DFT results

ScInAlBP4 (space group Cm); GGA-PBE (remark: doubtful: it includes the strain energy of another functional's geometry); energy of mixing from In2AlBP4 and Sc2AlBP4 in the Cm structure: 1.378 meV/atom